Calculated properties

## 3-atom W cluster on bare WC(0001), ending in W, most stable three-dimensional or standing geometry
r2SCAN+rVV10 results
shortest W-W distance in the cluster: 2.29 Å
shortest distance to a surface W atom: 2.55 Å
Q$_{Bader}$ of the cluster: -0.15 e
Hirshfeld-partitioned net spin moment on the supported cluster: 0.2 μB
E$_{adh}$, frozen free-cluster reference (positive = bound): 8.19 eV

## random hcp Ru0.917Al0.083 alloy
r2SCAN results
remark: this method probably overstates the magnetism
lattice constant a: 2.701 Å
lattice constant c: 4.288 Å
average Al-Al nearest-neighbor distance: 2.735 Å
average Al-Ru nearest-neighbor distance: 2.688 Å
average Ru-Ru nearest-neighbor distance: 2.674 Å

## ε-dititanium nitride
r2SCAN results
remark: not checked against measurements
(ħω_p,a)²: 9.87 eV²
squared Drude plasma frequency (ħω_p)² along c: 27.0 eV²

## electron-impact cracking of ZnH(SiH$_3$) gas to ZnH⁺ + SiH$_3$ + 2e⁻
CCSD(T)//ωB97X-D3(BJ) results
remark: not checked against measurements
thermodynamic energy threshold E$_{thr}$ at 0 K: 10.80 eV

## H loss from adsorbed cyclopentadienyl to give cyclo[CCHCHCHCH]* and H* on Al-terminated Al$_3$Ti(110)
rev-vdW-DF2 results
r(C···H) of the scissile bond in the transition structure: 1.64 Å
absolute value of the transition-state imaginary frequency, frozen slab: 896 cm^-1
q$_{Bader}$(ads) at the TS: -2.01 e
zero-point energy correction to the forward activation energy: -0.22 eV

## a 4-atom Cu cluster on monolayer 1T-SnS2, unreacted with the surface
PBEsol results
remark: the same calculation in r2SCAN+rVV10 missed its lab check; rests on an intact structure that is metastable against reacting with the surface; the flat form isn't level
energy of the heaped or upright form less the flat-lying form: -0.09 eV

## a-InGaZnO$_4$ (cooling rate 270 K/ps), O atom (bonded to 1 In, 1 Ga and 2 Zn at 1.91 to 2.19 Å), pristine structure from quench run 2
r2SCAN with semicore states results
remark: such values missed their lab check; a learned potential made the glass
C_Q(¹⁷O): -2.38 MHz

## one Mo adatom on 4% biaxially tensile-strained free-standing monolayer 1H-MoS$_2$ with two S vacancies, one on each face, as near as they can be, most stable binding configuration
r2SCAN+rVV10 results
out-of-plane distance from the center plane of the sheet: 1.31 Å
Bader charge of Mo: 0.34 e
local magnetic moment on the Mo atom from Hirshfeld partitioning: 0.00 μB
net magnetic moment (spin): 0 μB
shortest Mo-Mo distance: 2.40 Å
distance of closest approach between Mo and S atoms: 2.67 Å

## CO adsorbed on Si0.5Ge0.5(100), with OH on each dimer's Si and H on its Ge, on alternate sides of the row, coverage 0.82 per nm², reacted: its C on 1 Ge and 1 Si, inserted into a surface bond, and in the surface 1 Ge-Si bond opened
RPBE-D3//r2SCAN+rVV10 results
remark: not checked against measurements; one random arrangement of the alloy; other products may be lower
reaction energy for chemisorption from the gas, with reaction at the surface (negative = exothermic): -0.30 eV

## fluorinated wurtzite ZnO(10-10), with 11.9 F per nm², reaction Zn* + 2 F* + 2 iPrOH(g) → Zn vacancy + Zn(OiPr)2(g) + 2 HF(g) at a top Zn atom (originally bonded to 4 F and 1 O), 1.34 nm² cell
RPBE//r2SCAN+rVV10 results
remark: r2SCAN+rVV10 missed its lab check on which materials etch; the surface is metastable, as it has a lower form
overall reaction energy, normalised to the number of atoms removed: 2.24 eV

## a 5-atom Ag cluster on bare monoclinic HfO2(-111), lowest form found, unreacted with the surface
rev-vdW-DF2 results
remark: the same calculation in r2SCAN+rVV10 missed its lab check
island binding energy per atom with respect to well-separated adatoms (> 0 if bound): 1.00 eV
reaction energy for cluster(N) → cluster(N−1) + isolated adatom, all adsorbed: 0.96 eV
energy per atom relative to the bulk metal: 1.07 eV
E$_b$/n relative to isolated gas-phase atoms (positive = bound): 1.69 eV
fragmentation energy into adsorbed clusters of 3 and 2 atoms: 0.77 eV

## reaction ZrOBr$_2$(g) + e⁻ → ZrOBr⁺(g) + Br⁻(g) + e⁻
PBE0-D3(BJ)//ωB97X-D3(BJ) results
remark: not checked against measurements
thermodynamic energy threshold E$_{thr}$ at 0 K: 8.26 eV

## alpha-Zn3P2 (P42/nmc)
rev-vdW-DF2 results
energy of a Ia$\bar{3}$ polymorph relative to this structure: 0.024 eV/atom

## elemental silicon (No. 227), nickel interstitial at the extrinsic Frank partial, Burgers vector 1/3⟨111⟩, line along ⟨110⟩, fault plane (111), core structure: 5/7 ring, with every atom fourfold, one defect per 15.4 Å of line
dielectric-dependent r2SCAN hybrid on r2SCAN geometries results
remark: the same calculation in r2SCAN missed its lab check
defect–dislocation interaction energy at defect charge q = 0, with attraction counted as positive: 0.76 eV

## 2×1-reconstructed (100) face of germanium with each row consisting of identically oriented OH–Ge–Ge–H dimers, gain peak (mostly the twist of CH2 bonded to C and N) in the infrared difference spectrum (after less before, reacting groups only, field normal to the surface, 20 cm-1 line width) of the step O-H* + Hf(NEtMe)4 → O-Hf(NEtMe)3* + HNEtMe, cell area 1.3 nm²
r2SCAN+rVV10 results
remark: not checked against measurements; this method's intensities are noisy on Si and Ge, and weak ones by twofold or more; the product may have lower forms
infrared intensity per cell of a single line as high as the gain peak: 8.5 km/mol

## monoclinic zirconium(IV) oxide (No. 14), N dopant on an O site neighboring an O vacancy defect (NO–VO), charge -1, on the O site with 4 Zr at 2.15 to 2.27 Å, atom: N with 4 Zr at 2.10 to 2.23 Å and 2 O at 2.58 to 2.69 Å, part of the defect
r2SCAN ΔSCF results
remark: such values missed their lab check
N 1s binding energy minus that of nitrogen substituting for oxygen in charge state -1: 0.07 eV
initial-state contribution to the N 1s core-level shift relative to substitutional N on the O site in charge state -1: 0.13 eV
core-hole screening contribution to the N 1s binding-energy shift with respect to substitutional N_O with charge -1: -0.06 eV

## amorphous Ga2O3, Ga atom (neighbours O at 1.84, 1.92 and 1.97 Å; H at 1.52 Å; nearest metal Ga at 2.89 Å; 1.52 Å from the defect) at interstitial H (charge -1; as H on metal; nearest metals Ga at 1.5 Å, Ga at 2.3 Å, Ga at 3.0 Å, Ga at 3.4 Å and Ga at 3.5 Å)
r2SCAN ΔSCF results
remark: not checked against measurements; a learned potential made the glass; usually not the lowest form at this charge; includes a lasting rearrangement of the glass; without the cell's charged background, about 0.2 eV higher per unit of positive charge
Ga 2p chemical shift in binding energy, referenced to the average of all Ga sites in the defect-free film: -0.15 eV

## Si–Ge bond scission in aqueous Si(GeH$_3$)(OH)$_2$-GeH$_3$, a molecular model of SiGe, by H2O with the aid of HF, 1 M etchant, +3 explicit H2O, direct reaction, no adduct formed
r2SCAN-D4/SMD//B3LYP-D4 results
remark: this method missed its lab check
Gibbs energy change ΔG for forming the prereaction complex from the separated reactants at 25 °C: 14.0 kJ/mol
relative free energy of the first TS at 25 °C (Si–O formation, Si–Ge rupture and H transfer, separated reactants taken as zero): 73.0 kJ/mol
Gibbs free energy of the intermediate (bond cleaved, new group on the central atom) relative to the separated reactants at 25 °C: 59.2 kJ/mol
relative free energy of the product complex (PC) at 25 °C, with the sum of the isolated reactants set to zero: -71.0 kJ/mol

## reaction Si2H6* → 2 SiH3* on Si-terminated NiSi2(111) precovered with 3.3 acac per nm², 1.54 nm² cell, acac: acetylacetonate
optB88-vdW//rev-vdW-DF2 results
remark: the same calculation in rev-vdW-DF2 missed its lab check on clean surfaces' barriers
forward activation barrier from the adsorbed reactant: 1.39 eV
activation barrier for the back reaction starting from separately adsorbed products: 2.01 eV
saddle-point energy with respect to the gaseous reactant: 0.94 eV

## ruthenium monoaluminide (No. 221), Al-site Pd at the (110) generalized stacking fault, at the energy maximum along the [001] slip path,
r2SCAN results
remark: this method probably overstates the magnetism
Bader charge of Pd at the site nearest the fault plane: -0.32 e
nearest-neighbor distance of Pd on the site nearest the fault plane: 2.483 Å
Bader charge on Pd in the bulk-like region far from the fault: -0.31 e
shortest bond length of Pd in the bulk-like region away from the fault: 2.605 Å

## 5-atom platinum nucleus on the clean ZrN(100) surface, unreacted adsorbed state
PBEsol results
remark: the same calculation in r2SCAN+rVV10 missed its lab check; a larger cell may hold a lower, longer shape
energy of the heaped or upright form less the flat-lying form: -0.52 eV

## aqueous conversion of [Ag(SO4)(H2O)3]⁻ (distorted tetrahedral, singlet, ligand bound by 1 sulfuryl O) to [Ag(SO4)(H2O)2]⁻ (T-shaped, singlet, ligand bound by 1 sulfuryl O), balanced by liquid water; ligand, in any protonation state: sulfate
LC-ωPBE-D3(BJ)/SMD//B3LYP-D4 with no outer waters results
remark: not checked against measurements; a structure keeps a stray imaginary mode
standard Gibbs free energy change at 25 °C: -3.7 kJ/mol

## one Al atom on free-standing monolayer 1T-PtS2 with one S vacancy in the upper face
r2SCAN+rVV10 results
remark: not checked against measurements; may not be converged; assumes that the spin changes freely
E$_b$(top→bottom) through the sheet, referenced to the landing site: 2.21 eV
energy barrier for penetration through the sheet from below, measured from the landing site: 0.43 eV

## wurtzite Al0.67Sc0.33N with La on 16.7% of the cation sites, (0001) film at 0% biaxial strain, one quasi-random Al24Sc16La8N48 cell
r2SCAN+rVV10 results
ρ: 4.179 g cm⁻³
effective frequency of polar phonons polarised perpendicular to c: 466 cm^-1
ω$_{eff}$,∥ of the polar phonons (∥ c): 408 cm^-1